{"compound": "Mg2Zr4In9Pb", "space_group": "Cm", "system": "middle pair", "method": "optB88-vdW", "remark": "doubtful: it includes the strain energy of another functional's geometry", "pair interaction energy E_int (negative values indicate attraction) [eV]": -0.095}
{"compound": "Cu2ZrSTe2", "space_group": "C2/m", "method": "DFT (PBEsol)", "cell volume per atom [Å^3/atom]": 22.5}
{"compound": "MoIr3Co2", "space_group": "P-1", "method": "r2SCAN meta-GGA", "remark": "doubtful", "cell volume per atom [Å^3/atom]": 13.4}
{"compound": "Ba4PI5", "space_group": "C2/m", "system": "(010)-oriented surface, film 9.7 angstroms in thickness", "method": "optB88-vdW", "calculated E_g^dir [eV]": 1.748}
{"compound": "BaSi2", "space_group": "P6/mmm", "system": "Au substituting for Si, 4.17% Au", "method": "r2SCAN meta-GGA", "remark": "doubtful: the cells may differ in a second way, such as a distortion that only some of them made, so their differences needn't come from the stated change", "lattice constant a [angstrom]": 4.126, "c [angstrom]": 5.152, "per-atom volume change ΔV/V_0 [%]": 0.904}
{"compound": "NbV5W4", "space_group": "P4/mmm", "method": "MACE-MPA-0 (machine-learned potential)", "cell volume per atom [Å^3/atom]": 14.9}
{"compound": "CsCl-type RhIn", "space_group": "Pm-3m", "system": "Ni substituting for Rh, 12.5% Ni", "method": "r2SCAN meta-GGA", "DOS near E_F (about ±0.4 eV) [states/eV per atom]": 0.508}
{"compound": "Rh5Ni4", "space_group": "I4/mmm", "system": "(001) surface, 7.3 Å film", "method": "HSE06 hybrid DFT", "remark": "doubtful: it includes the strain energy of another functional's geometry", "γ_surf [J/m²]": 1.99}
{"compound": "ZrTi4Fe5", "space_group": "P4/mmm", "method": "MACE-MPA-0 (machine-learned potential)", "remark": "without LO-TO splitting", "highest-frequency Γ mode without LO–TO splitting [cm-1]": 339}
{"compound": "CuPS", "space_group": "Pnma", "system": "(010)-oriented surface, film 7.1 angstroms in thickness", "method": "DFT-LDA", "remark": "doubtful: it includes the strain energy of another functional's geometry", "γ_surf [J/m²]": 0.71}
{"compound": "Cs2Rb2OBr2", "space_group": "I4/mmm", "method": "vdW-DF-C09", "remark": "doubtful: it includes the strain energy of another functional's geometry", "formation energy [eV/atom]": -1.84}
{"compound": "Ag3SiTe4", "space_group": "Pmn21", "method": "SOGGA", "DOS near E_F (about ±0.4 eV) [states/eV per atom]": 0.524}